- Ba2 Bi1 O6 Ta1 [P2_1/c], using the Sr2BiTaO6 cell parameters: PBEsol average nearest-neighbor distance ⟨dNN⟩ 2.159 Å, ⟨d⟩ from the Ba site to its 6 NNs 2.795 Å
- Mg4SnGeSi2O12 [P1], +2% biaxial strain in the (100) plane: HSE06 calculated minimum direct band gap 4.633 eV
- CoZr3O4F6 [Fm-3m]: PBE+U max. atomic spin moment ms 2.790 Bohr magnetons
- Co2 Ni3 Pd2 Pt1 [Pmm2]: PET-OMat-S (machine-learned potential) (remark: without LO-TO splitting) highest Γ-point phonon frequency 241 1/cm